Simulation summary

Pt5Pd3 (No. 166), neutral Pt monovacancy (V_Pt) (site 1 of 3), supercell size: 32 atoms, chemical potential limit: Pd-rich by vdW-DF3-opt1 (remark: doubtful: it includes the strain energy of another functional's geometry) -> formation enthalpy 1.38 eV
W4C3 (No. 139), neutral W monovacancy (V_W) (4-fold site), supercell size: 35 atoms, chemical potential limit: C-rich by r2SCAN+SOC -> formation enthalpy 1.08 eV
Au4InSb (P2/c), neutral In-on-Sb antisite, 24-atom cell, from the pure elements by LDA (remark: doubtful: it includes the strain energy of another functional's geometry) -> formation enthalpy -0.53 eV
Sc4RhPd2In (No. 166), neutral Pd antisite on the In site (Pd_In), cell size N_atoms = 32 by HSE06 -> DOS near E_F (about ±0.4 eV) 0.462 states/eV per atom
Pb4SnGeBr12 (No. 12) by PET-OMAD-S (machine-learned potential) (remark: doubtful: it includes the strain energy of another functional's geometry) -> excess enthalpy over a mechanical mixture of R-3m Pb2SnBr6 and R-3m Pb2GeBr6 -0.807 meV per atom
Mg4Ag3Ge (No. 166), neutral Mg monovacancy (V_Mg) (14-fold site), cell size N_atoms = 32 by HSE06 -> DOS near E_F (about ±0.4 eV) 0.245 states/eV per atom
Ta2NbCN2 (Cm), neutral Ta vacancy (site 3 of 4), 36-atom cell by PBEsol -> DOS near E_F (about ±0.4 eV) 0.399 states/eV per atom
VPt3 (Pm-3m), (311) surface, 3.5 Å film by HSE06 (remark: doubtful: it includes the strain energy of another functional's geometry) -> specific surface energy 2.24 J/m2
Ga2TeS (P-3m1), sheet, 2 layers by r2SCAN+D3(BJ) -> m_h* (harmonic average over directions) 0.185 mₑ
PtAg, (10-11)-oriented film, approximately 9 Å in thickness, {20-21}-oriented in the parent hexagonal frame, copper in place of the outermost silver by HSE06 -> DOS near E_F (about ±0.2 eV) 0.530 states/eV per atom
SrMgZnGa2 (I-4m2), (100) surface, 6.5 Å film by vdW-DF3-opt1 -> DOS near E_F (about ±0.2 eV) 0.647 states/eV per atom
wurtzite-kesterite Ag2ZnSiS4, substitutional Sb on the S site (Sb_S) (site 2 of 4), 1 in every 16 substituted by SOGGA (remark: doubtful: it includes the strain energy of another functional's geometry) -> substitution energy E_sub 2.40 eV
silica (No. 15), substitutional Nb on the Si site (Nb_Si) (site 1 of 2), 1 in every 18 substituted by HSE06 -> lattice parameter along the a axis 14.21 angstrom, b 5.014 angstrom, unit cell dimension c 8.905 angstrom, avg. dopant–NN distance (4 neighbors) 1.900 angstrom, volumetric strain based on volume per atom 2.557 %
Ge4Si (Cm), Sn substituting for Si (site 2 of 2), 1 in 6 by r2SCAN+SOC (remark: doubtful: it includes the strain energy of another functional's geometry) -> substitution energy E_sub 0.26 eV
Sr4Mg3Al (No. 123), neutral Mg monovacancy (V_Mg) (8-fold site), cell size N_atoms = 32 by MS-B86bl -> DOS near E_F (about ±0.4 eV) 0.755 states/eV per atom
YPdZnGe2 (No. 119) by HSEsol -> DOS near E_F (about ±0.4 eV) 0.178 states/eV per atom
La2GaN3 (No. 15), (001) face, t_film = 17.8 Å by r2SCAN+D3(BJ)-ATM+SOC -> electron affinity (EA) 2.05 eV
NbFePd14 (No. 123), neutral Pd monovacancy (V_Pd) (site 3 of 5), cell size N_atoms = 32 by HSE06 -> DOS near E_F (about ±0.4 eV) 0.537 states/eV per atom, spin polarization ratio near the Fermi energy -24.32 %, largest local magnetic moment (spin contribution) 3.882 Bohr magnetons
MgSc2In (No. 47) by PBEsol -> calculated bandgap energy 0.00 eV
fluorite-type nickel disilicide, substitutional Zr on the Ni site (Zr_Ni), 1 in every 8 substituted by r2SCAN+rVV10 -> DOS near E_F (about ±0.4 eV) 0.354 states/eV per atom
hexagonal perovskite Ba5Nb4O15, substitutional Se on the O site (Se_O) (site 3 of 3), 1 in every 15 substituted by HSE06 -> calculated largest energy gap near the Fermi level 2.416 eV, calculated electronic gap between occupied and empty levels 2.416 eV [experiment: undoped Ba5Nb4O15 (layered perovskite, P-3m1): band gap 3.85 eV]
CaNi2Ga2 (No. 139), (100) face, t_film = 6.1 Å by r2SCAN -> workfunction 3.99 eV
Sr2ZnPAs (No. 11), (100) face, t_film = 14.1 Å by PBEsol+D3(BJ) (remark: doubtful: it includes the strain energy of another functional's geometry) -> specific surface energy 0.72 J/m2
CsRbTe (No. 129) by PBEsol -> polycrystalline shear modulus in the Voigt-Reuss-Hill approximation 4.93 GPa, aggregate Young's modulus Y (VRH) 13.03 GPa, elastic stiffness constant C11 18.56 GPa, elastic stiffness constant C12 9.37 GPa, elastic stiffness constant C13 8.43 GPa, elastic stiffness constant C33 19.65 GPa